Q: What does SevenNet-0 (machine-learned potential) give for GaNbO4 (Pmc21)?
A: The B0 is 35 GPa.

Task: estimate the r²SCAN result for ordered InP0.25Sb0.75 (P3m1, #156).
Answer: computed energy gap 0.00 eV

Q: What does WC give for CaRh2 (Fd-3m, #227)?
A: The volume per atom is 17.4 Å^3/atom.

Q: What does PW91 give for RuNiAl2 (Cmmm, #65) (P4/mmm order with 67% unlike pairs)?
A: The volume per atom is 12.9 Å^3/atom.

Task: estimate the HSE06@PBE result for BaSnHf2O6 (P4/mmm, #123) (at 10 GPa).
Answer: computed energy gap 4.31 eV

Task: estimate the GFN1-xTB (tight binding) result for 6H-SiC (+1.5% biaxial strain in the (0001) plane).
Answer: computed smallest valence-to-conduction band gap at the same k-point 2.963 eV
In the lab, unstrained SiC (cubic, F-43m) shows a smallest direct gap of 6.0 eV (300 K).

Task: estimate the SevenNet-0 (machine-learned potential) result for Ni4ZnO5 (Immm, #71) (+1% biaxial strain in the (001) plane).
Answer: volume per atom 9.7 Å^3/atom

Task: estimate the GGA-PBEsol result for CuSn3 (P4/mmm).
Answer: D_calc 7.860 g cm⁻³, average distance from each atom to its closest neighbor 2.943 Å, lattice parameter a 3.221 Å, lattice constant c 8.548 Å and mean bond length between the Sn site and its 12 nearest neighbours 3.230 Å

Q: What does r²SCAN give for a 2D sheet of ordered GaTe0.5Se0.5 (+1% uniaxial strain along a shortest lattice vector) (remark: doubtful)?
A: The CBM depth below vacuum is 4.30 eV.

Task: estimate the GGA-PBEsol result for cubic double perovskite Sr2GaSbO6 (+2% biaxial strain in the (110) plane).
Answer: me* 0.17 m_0

Task: estimate the PBE0@PBE result for beta-quartz SiO2.
Answer: computed energy gap 8.29 eV
In the lab, SiO2 (phase not stated) shows a band gap of 9.0 eV (300 K).

Q: What does PBE+D3(BJ) give for wurtzite HgSe?
A: The B0 is 48 GPa.
In experiments on HgSe (zincblende, F-43m), the bulk modulus is 50 GPa.

Q: What does rev-vdW-DF2 give for GaBSb2 (P-6m2, #187)?
A: The D_calc is 5.992 g cm⁻³, the average distance from each atom to its closest neighbor is 2.581 Å, the lattice parameter a is 4.495 Å, the lattice constant c is 5.133 Å and the mean bond length between the Sb site and its 3 nearest neighbours is 2.585 Å.

Q: What does GGA-PBEsol give for SnSi2O6 (C222, #21)?
A: The lattice parameter a is 5.217 Å, the unit-cell parameter b is 9.534 Å, the lattice constant c is 5.869 Å, the D_calc is 3.081 g cm⁻³, the average distance from each atom to its closest neighbor is 1.653 Å and the minimum first-shell coordination distance d_min of O is 1.615 Å.

Q: What does GW (G0W0 from PBE) give for Li2CaGeO4 (I-42m, #121) (-1% biaxial strain in the (001) plane)?
A: The computed smallest valence-to-conduction band gap at the same k-point is 6.771 eV.

Task: estimate the GGA-PBEsol result for IrRhNiAl3 (P3m1).
Answer: volume per atom 12.9 Å^3/atom